DFT results

| Compound | Space group | Method | Result |
|---|---|---|---|
| KAlO₂ (potassium aluminate) | I4̄2d | HSE | theoretical smallest direct band-gap energy Eg,dir 5.75 eV; ρ_calc 2.81 g/cm3; energy above the lowest-energy combination of other phases -143 meV per atom |
| Rb₂NaOsO₆ | Fmm2 | r²SCANh | theoretical smallest direct band-gap energy Eg,dir 2.48 eV; ρ_calc 5.19 g/cm3 |
| lutetium cobaltite perovskite | Pnma | GGA-PBEsol | theoretical smallest direct band-gap energy Eg,dir 0.40 eV |
| Lu₂HgTiO₆ | R3 | r²SCAN | theoretical smallest direct band-gap energy Eg,dir 2.50 eV |